formula & symmetry & theory & remark & result & experimental value \\
\hline
Ba$_{2}$AgGa$_{3}$Ge$_{4}$ & P$\bar{4}$m2 & r²SCAN & - & cell volume per atom 22.9 A^3/atom & - \\
Fe$_{2}$Ir$_{3}$Zn & P4/mmm & r²SCAN & - & cell volume per atom 13.6 A^3/atom & - \\
PdPt$_{2}$P & Cmcm & r²SCAN & - & Pd 4d contribution to N(E$_{F}$) in states per eV per Pd atom 0.24; Pt 5d contribution to N(E$_{F}$) in states per eV per Pt atom 0.24; P 3p contribution to N(E$_{F}$) in states per eV per P atom 0.21 & - \\
BaSrTi$_{2}$O$_{6}$ & I4mm & r2SCAN shifted to the HSE06 gap & - & n$_{⊥c}$ (λ = 589 nm) 2.32; refractive index n in the crystallographic c direction at λ = 589 nm 2.27 & Ba0.5Sr0.5TiO3 (alloy, Pm-3m): refractive index 2.45 (film, at 470 nm, 298 K), refractive index 2.37 (film, at 600 nm, 298 K) \\
Mn4Co3Pt & Pmmm & r²SCAN & - & plasma frequency ω$_{p}$ 4.42 eV; Fermi-surface rms average of v$_{F}$ 3.50 ×10⁵ m/s; ρλ 10.2 ×10⁻¹⁶ Ω m²; ω$_{p}$,min 4.28 eV; largest principal plasma frequency 4.57 eV; ρλ product along the best axis 9.62 ×10⁻¹⁶ Ω m² & - \\
GeV$_{2}$O$_{6}$ & P$\bar{1}$ & r2SCAN+U & - & G 69.5 GPa; tensile modulus 181 GPa; Poisson's coefficient ν 0.30; mass per unit volume 4.83 g/cc; B 131 GPa; Ranganathan–Ostoja-Starzewski anisotropy index 3.8 & - \\
SmPaSe$_{4}$ & C2/m & HSE & 4f levels left out & calculated E$_{g}$^dir 1.94 eV; calculated E$_{g}$^SOC 1.59 eV; calculated min. direct gap (incl. SOC) 1.75 eV & - \\
HfPdSn & P6$_{3}$mc & r²SCAN & - & formation enthalpy -0.67 eV per atom & - \\
NiF2 & Pbcn & HSE & - & calculated E$_{gap}$ 6.07 eV & NiF2 (P42/mnm): band gap 9.0 eV \\
Ag$_{8}$Zn$_{2}$In & C2/m & r²SCAN & - & average interband ε₂ between 800 and 2500 nm 28 & - \\
MgPdZnGa$_{2}$ & P2$_{1}$/m & r²SCAN & - & n(Pd 4d) per atom summed over filled states 9.4; centre of gravity of the occupied Pd 4d states with respect to the Fermi energy -4.06 eV; n(Zn 3d) per atom summed over filled states 9.9; centre of gravity of the occupied Zn 3d states with respect to the Fermi energy -8.13 eV; n(Ga 4s) per atom summed over filled states 1.3; centre of gravity of the occupied Ga 4s states with respect to the Fermi energy -6.84 eV & - \\
Sr$_{3}$B$_{6}$O$_{11}$(OH)$_{2}$ & P$\bar{1}$ & r²SCAN & - & C$_{45}$ 2.4 GPa; C$_{46}$ 4.4 GPa; C$_{56}$ -7.2 GPa & - \\